Computed values

We ran rev-vdW-DF2//r2SCAN+rVV10 on the reaction SiH2Cl2(g) → SiHCl2* + H* (dissociative adsorption) at neighbouring atoms of two dimers in one row (bare Si and bare Si) on otherwise H-covered Si(001) with a (2×1) reconstruction (cell cross-section 2.36 nm² parallel to the surface) (remark: not checked against measurements) and found that its adsorption energy before reaction (negative if bound) is -0.47 eV and its reaction energy (from the separated reactants to the product) is -2.57 eV.
We ran DFT-PBEsol on Ta at the (10-11)[1-210] symmetric tilt grain boundary in hcp Ru (1.52 solute atoms per nm²) (remark: the same calculation in r2SCAN missed its lab check) and found that its segregation energy from its most stable site in bulk Ru (negative if bound) (most stable site) is -0.40 eV.
We ran rev-vdW-DF2 on gaseous Ga(C11H22N3Si2)(Me)2 (C11H22N3Si2 has SMILES C[Si](C)(C)[N-]c1cccc(N[Si](C)(C)C)n1) (from the crystal with space group P21/c, 4 formula units per primitive cell, hypothetical packing copied from the Al analogue) and found that its dipole moment is 2.89 D, its mean Ga-N bond length is 2.048 Å and its mean Ga-C bond length is 1.972 Å.
When the reaction MoCp2H2 → MoH(C5H5)2* + H* (MoCp2H2 = bis(cyclopentadienyl)dihydridomolybdenum) at a full inhibitor layer of bis(dimethylamino)dimethylsilane (bound by SiMe2(NMe2)2 → SiC6H17N2* + ½ H2; 2.0 per nm²) on clean (110) facet of Mo (1.54 nm² supercell, gas pressure 10 Pa) is calculated with transition-state theory on r2SCAN+rVV10 (remark: not checked against measurements; from a constrained structure, not a true saddle; other bonds change too; the inhibitors move aside, over an unknown barrier; the top may be a constrained point on the way into the layer; with estimated vibrations), the log10 of the net rate per site in s⁻¹, ignoring competing reactions (150 °C) is -11.2, the log10 of the net rate per site in s⁻¹, ignoring competing reactions (250 °C) is -9.3 and the log10 of the net rate per site in s⁻¹, ignoring competing reactions (350 °C) is -7.9.
When TiI4 adsorbed on methylated amorphous SiO2 with 2.8 Si-CH3/nm² and 1.4 OH/nm² (model of SiOCH) (cell footprint 1.45 nm²) is calculated with transition-state theory on rev-vdW-DF2//r2SCAN+rVV10 (remark: not checked against measurements; one patch of a glass that a learned potential made; the slab may have a lower form), the log10 of the rate constant of molecular desorption in s⁻¹ (150 °C) is 12.1.
When V_OH defect (one H inside an O vacancy) in amorphous InGaZnO4 (site average) is calculated with HSE06 (relaxed in HSE06) (remark: a learned potential made the glass; not checked against measurements; in r2SCAN it would probably ionise first at some sites), the lowest single-hop barrier (charge +1, from H on metal to a hydroxyl) is 1.33 eV and the lowest single-hop barrier (charge +1, H moves among the metals) is 1.88 eV.
When anatase TiO2(101) with 3.4 HF per nm² adsorbed on the clean surface (simulation cell with a 1.16 nm² cross-section parallel to the surface) is calculated with r2SCAN+rVV10 (remark: a rebuilt layer, which a real surface needn't reach), the mean Bader charge before the modification (surface Ti bonded to 1 F of the added atoms) is 2.31 e, the mean Bader charge after the modification (surface Ti bonded to 1 F of the added atoms) is 2.40 e, the mean length of the intact back bonds to O before the modification (surface Ti bonded to 1 F of the added atoms) is 1.941 Å and the mean length of the intact back bonds to O after the modification (surface Ti bonded to 1 F of the added atoms) is 1.965 Å.
We ran transition-state theory on optB88-vdW//r2SCAN+rVV10 on the reaction C3H7Cl2OSi* + H2O → C3H8Cl2OSi + OH* at a full inhibitor layer of trichloro(propyl)silane (bound by Si(nPr)Cl3 + H* → SiC3H7Cl2* + HCl; 2.5 per nm²) on a-HfO2 (6.7 OH/nm²) (1.19 nm² supercell, gas pressure 10 Pa) (remark: r2SCAN+rVV10 missed its lab check on layers' densities and losses; one patch of a glass that a learned potential made) and found that its Arrhenius activation energy of the reaction from the adsorbed state (250 °C) is 0.87 eV, its log10 of the rate constant of the reaction from the adsorbed state in s⁻¹ (250 °C) is 3.3, its log10 of the reverse rate constant in s⁻¹ (250 °C) is 10.8, its Arrhenius activation energy of desorption of the gaseous product (250 °C) is 0.89 eV, its log10 of the rate constant of desorption of the gaseous product in s⁻¹ (250 °C) is 10.1 and its log10 of the reaction probability per collision (250 °C) is -7.7.
We ran PBEsol ΔSCF on r2SCAN+rVV10 geometries on a C atom (bonded to H and C, and to Al and 2 Ni of the surface; one of 2 alike) of intact adsorbed C2H2 on bare, unpassivated (110) NiAl (θ = 1.08 nm⁻²) (remark: its lab check passed, but had no case like this) and found that its core-level C 1s binding energy (from the Fermi level, calibrated to one measured line) is 283.74 eV.
We ran RPBE at r2SCAN's lattice on Be at a substitutional site next to B at a substitutional site in C [Fd-3m] (defect charge 0, pseudo-C_3v configuration) and found that its mean distance from B to 3 C neighbours (for the defect's B) is 1.532 Å and its mean distance from Be to 2 C neighbours (for the defect's Be) is 1.599 Å.
When SiF2(OH)2 → SiF2(OH) + OH (gas phase) is calculated with CCSD(T)//ωB97X-D3(BJ) (remark: not checked against measurements), the bond dissociation energy at 0 K is 5.98 eV.
When an isolated system of one neutral nickel atom and one neutral thallium atom (collision: head-on, energy: CM frame, electronic state: lowest found) is calculated with scalar-relativistic r2SCAN (remark: not checked against measurements), the distance of closest approach (at 300 eV) is 0.896 Å, the distance of closest approach (at 1000 eV) is 0.664 Å and the distance of closest approach (at 3000 eV) is 0.4883 Å.
We ran CCSD(T)//PBE0-D3(BJ) on the gas-phase reaction Hf(iPr)(OMe)3 → Hf(OMe)3 + iPr (remark: not checked against measurements) and found that its bond dissociation enthalpy at 298 K is 282.2 kJ/mol.
When an O atom (bonded to 1 In and 2 Ga; 2.64 Å from the defect) at an O vacancy holding two H (charge 0; as two H on metals; the missing O was bonded to 3 In and 1 Ga; nearest metals Ga at 1.9 Å, In at 2.2 Å, In at 2.3 Å, In at 2.5 Å and In at 3.4 Å) in a-InGaO (In:Ga = 2:1) is calculated with LAK on r2SCAN geometries (remark: such values missed their lab check; a learned potential made the glass), the quadrupole coupling C_Q of ¹⁷O is 6.07 MHz.
When the reaction ScHCp2* → ScCp2* + H* on Al/Sc-terminated Al3Sc(111) is calculated with RPBE//rev-vdW-DF2, the activation barrier from the adsorbed reactant is 0.06 eV.
We ran DFT-HSE06 on HfO2 (polar orthorhombic, Pca2_1) co-doped with Al on 6.25% and Ce on 3.12% of cation sites, with charge-compensating vacancies on 1.56% of the O sublattice (fully relaxed, single Hf29Al2CeO63 SQS) (remark: not checked against measurements) and found that its lattice constant a is 5.246 Å, its lattice constant b is 5.027 Å and its lattice constant c is 5.050 Å.
We ran transition-state theory on HSE06-D3(BJ)//r2SCAN+rVV10 with a ωB97M-V cluster correction on the reaction Cl* + H* → HCl(g) (recombinative desorption) at neighbouring atoms of two dimers in one row (Si-Cl and Si-H) on otherwise H-covered Ge(001)-2×1, with its top layer of Si (2.56 nm² cell) (remark: r2SCAN+rVV10 missed its lab check on barriers; a state with two lone dangling bonds may have a lower, spin-polarized form; the products lie above the transition state; the saddle may be that of another motion) and found that its log10 of the rate constant of crossing the barrier in s⁻¹ (300 °C) is -14.1, its log10 of the rate constant of crossing the barrier in s⁻¹ (400 °C) is -10.0 and its log10 of the rate constant of crossing the barrier in s⁻¹ (500 °C) is -7.0.
We ran r2SCAN ΔSCF on HSE06 geometries on an N atom (bonded to 4 Ga at 1.93 to 1.95 Å; 1.6 Å into the GaN from the interface at the Ga face (0001) of GaN) in a stack of Al2SiO5/GaN(0001) stack (remark: atoms' shifts narrowly missed their lab check; one small model of the interface) and found that its core-level N 1s binding-energy shift (relative to the mean line inside the GaN) is 0.12 eV.
When the coherent twin boundary on (111) in Ag [Fm-3m] (under 3% tensile strain along the plane's normal, counting the work against that constant stress) is calculated with DFT-r2SCAN (remark: rough), the expansion normal to the fault is 0.01 Å.
We ran HISS on a Cu atom occupying a Hf lattice site in HfZrO4 [Pc] (total magnetic moment 2 μB for q = -1 and 1 μB for q = -2) and found that its mass-weighted displacement ΔQ between the charge states (-1/-2) is 1.90 amu^½ Å and its largest displacement of an atom between the charge states (-1/-2) is 0.22 Å.
When the reaction C4H10N* → C4H9N + H* at a full inhibitor layer of butylamine (bound by BuNH2 → C4H10N* + ½ H2; 6.1 per nm²) on clean (111) facet of Cu (cell footprint 1.48 nm²) is calculated with r2SCAN+rVV10, the C-H distance at the transition state (a bond that the reaction breaks) is 1.64 Å, the N-Cu distance at the transition state (a bond that the reaction breaks, shorter of two) is 1.97 Å, the N-Cu distance at the transition state (a bond that the reaction breaks, longer of two) is 3.01 Å, the lower bound on the transition state's imaginary frequency is 934 cm-1 and the zero-point correction to the activation barrier is -0.18 eV.
We ran DFT-PBEsol on polar orthorhombic (Pca21) ZrO2 with 12.5% Ce on the cation sites, the dopants filling adjacent cation planes in turn, normal to the b axis (free of stress, Zr28Ce4O64 per cell, coherent 180° polarization switching through the tetragonal (t) phase) (remark: not checked against measurements) and found that its switching barrier is 19.0 meV per formula unit, its energy of the reversed state relative to the start, with the dopants left in place is -0.2 meV per formula unit and its spontaneous polarization (half the charge switched along c) is 46.3 μC/cm².
When Sr-substituted polar orthorhombic HfO2 with Sr on 3.12% of cation sites and 1.56% of the O sites vacant to compensate it (film orientation (001), biaxial strain +1%, one Hf31SrO63 SQS, switching path: uniform, via tetragonal) is calculated with DFT (LDA) (remark: not checked against measurements; the tetragonal structure is no minimum here, so the path may pass by others), the switching barrier is 72.6 meV per formula unit, the energy of the reversed state relative to the start, with the dopants left in place is 24.5 meV per formula unit and the spontaneous polarization (half the charge switched along c) is 49.3 μC/cm².
We ran B3LYP-D4/C-PCM on the second saddle point on the path by which H3PO4 and H3O⁺ together cleave the Si–O bond of the SiO2 model compound SiF3-OSiH3 in water (3 further explicit waters, etchant at 1 mol/L, its parts already together, associative path; at this point: H transfer) and found that its Si-O distance (bond to the leaving group) is 1.787 Å and its magnitude of the imaginary frequency is 509 cm-1.